First-principles data

[GGA-PBEsol] orthorhombic BAl2InN3P (#38): formation energy referenced to the Amm2 phases of BAl3N3P and BIn3N3P = -15.13 meV atom⁻¹